We ran PBE on MoCrSe6 in #225 and found that its volume is 29.0 Å^3/atom.